Zn3GaAlSe6 in R3m | GGA-PBEsol | C44: 18.37 GPa | isotropic Poisson ratio (VRH): 0.326 | speed of sound (longitudinal, polycrystalline): 4.108 km/s | isotropic aggregate VS: 2.086 km/s | Debye temperature derived from elastic moduli: 247.2 K
B19 TiPt in Pmma | SG4 | lowest optical phonon frequency at Γ (imaginary shown as negative): 73.44 cm^-1
Cs2SeI4 in I4/mmm | GGA-PBEsol | cell volume per atom: 49 Å3/atom
YCu3Zn2 in Cmmm | HSE | ΔEf: -0.3 eV/atom
PtZnF4 in I-4, on the lattice of PdZnF4 | GGA-PBEsol (remark: without LO-TO splitting) | highest phonon wavenumber at q = 0 (without LO–TO splitting): 578 cm^-1
TiNb2CN2 in Cm | SevenNet-l3i5 (machine-learned potential) | bulk modulus: 261 GPa
HfAuAl in F-43m | LDA | cell volume per atom: 20 Å3/atom
Nb2Cr3Mo in R-3m, -0.5% biaxial strain in the (0001) plane | PET-OMat-S (machine-learned potential) | elastic strain energy: 0.607 meV atom⁻¹ | average in-plane stress (tensile positive): -1.303 GPa
Zr2Cu2GeSiAs2 in P-4m2 | GGA-PBEsol | cell volume per atom: 16 Å3/atom
MgLa2Y in P4mm, +1.6% biaxial strain in the (001) plane | GGA-PBEsol | N(E) within ~0.2 eV of EF: 1.266 states/eV per atom | mean Fermi speed: 2.830 10⁵ m/s | elastic strain energy: 1.213 meV atom⁻¹ | average in-plane stress (tensile positive): 0.445 GPa
BaLi2HfSe3S in Cm | BEEF-vdW | calculated band gap: 2.6 eV
TiWAlC in P-3m1 | r2SCAN+SOC | N(E) within ~0.2 eV of EF: 0.328 states/eV per atom
KTlO2 in R3m | SOGGA | ΔEf: -1.1 eV/atom
RbAgS in P63/mmc | GGA-PBEsol | lowest optical phonon frequency at Γ (imaginary shown as negative): 49.31 cm^-1
BaCaIr2Ge6 in Amm2, at 6 GPa | r²SCAN (remark: without LO-TO splitting) | highest phonon wavenumber at q = 0 (without LO–TO splitting): 269 cm^-1
In3GaAsSb3 in Pm | GGA-PBEsol | lowest optical phonon frequency at Γ (imaginary shown as negative): 27.65 cm^-1
PbLaS2F in P4/nmm, on the lattice of BaLaS2F | HISS+SOC | calculated minimum direct energy gap: 1.742 eV
Mg2YFe2 in I4/mmm | r2SCAN+rVV10 | cell volume per atom: 20 Å3/atom
MgCu2Ga in P4/mmm | LDA | cell volume per atom: 13 Å3/atom
Al2In2SnO8 in C2/m | GGA-PBEsol | isotropic shear modulus μ (Hill approximation): 61.82 GPa | E_VRH: 162.3 GPa | highest phonon frequency at q = 0 for the cell used in the calculation: 821.2 cm^-1 | enthalpy of mixing ΔH_mix from the C2/m end members In4SnO8 and Al4SnO8: -20.81 meV atom⁻¹ | isotropic Poisson ratio (VRH): 0.313 | speed of sound (longitudinal, polycrystalline): 6.529 km/s
Pd3Cu in P63/mmc | HSE | ΔEf: -0.1 eV/atom
Li4OBr2 in I4/mmm, +0.75% uniaxial strain along [110] | PET-MAD-S 1.6 (machine-learned potential) | elastic strain energy: 0.189 meV atom⁻¹ | σ (uniaxial, tension positive): 0.521 GPa
L10 TaIr, +1.5% uniaxial strain along [100], other dimensions held | LDA | N(E) within ~0.2 eV of EF: 0.723 states/eV per atom | mean Fermi speed: 6.475 10⁵ m/s | elastic strain energy: 5.338 meV atom⁻¹ | σ (uniaxial, tension positive): 7.121 GPa
Zr3Au2Cd in P4/mmm | PET-OMat-S (machine-learned potential) | C44: 58.25 GPa | isotropic Poisson ratio (VRH): 0.380